near-interface O interstitial in the m-HfO2(001)/a-SiO2 stack, 6.3 Å into the monoclinic HfO2 from interface 1, bonded to 3 Hf + 1 O at charge +2, bonded to 3 Hf at charge -2 | HSE06 hybrid DFT (remark: one site in one model; this method missed its lab check) | isotropic hyperfine coupling constant A_iso of the 17O nucleus with the most spin density, charge state -1: -62.2 MHz
In on Hf's site near the interface of amorphous HfO2 on amorphous InGa3Zn2O8, 1.4 Å into the amorphous HfO2 from interface 2, at a site bonded to 6 O | HSE06 hybrid DFT (remark: one site in one model; this method missed its lab check) | isotropic hyperfine coupling constant A_iso of the 17O nucleus with the most spin density, charge state 0: -70.8 MHz
interstitial O at the interface between SiO2 and Si0.5Ge0.5(001) strained to the Si lattice, 3.7 Å into the amorphous SiO2 from interface 2, bonded to 1 O + 1 Si at charge 0, bonded to 2 Si at charge -2 | HSE06 hybrid DFT (remark: one site in one model; its depth differs with its charge; this method missed its lab check) | isotropic hyperfine coupling constant A_iso of the 17O nucleus with the most spin density, charge state -1: -48.6 MHz
interstitial Cl near the interface of amorphous HfO2 on amorphous InGaZn4O7, 3.2 Å into the amorphous InGaZn4O7 from interface 2, bonded to 3 Hf + 1 In + 1 Zn at charge +3, bonded to 2 Zn at charge -1 | HSE06 hybrid DFT (remark: one site in one model; its depth differs with its charge; this method missed its lab check) | isotropic hyperfine coupling constant A_iso of the 17O nucleus with the most spin density, charge state +2: -47.2 MHz
interstitial O near the interface of amorphous SiO2 on amorphous InGaZnO4 (model 2), 0.4 Å into the amorphous SiO2 from interface 2, bonded to 2 O at charge +2, bonded to 1 Si + 2 Zn at charge -2 | HSE06 hybrid DFT (remark: one site in one model; this method missed its lab check) | isotropic hyperfine coupling constant A_iso of the 17O nucleus with the most spin density, charge state -1: -51.1 MHz
Ga dangling bond with three N back-bonds and added OH near the SiO2 interface on the polar faces of Al0.25Ga0.75N, 0.6 Å into the Al0.25Ga0.75N from interface 1, the metal face, (0001), of Al0.25Ga0.75N against SiO2 | HSE06 hybrid DFT (remark: one site in one model; this method missed its lab check) | isotropic hyperfine coupling constant A_iso of the 17O nucleus with the most spin density, charge state +1: -38.5 MHz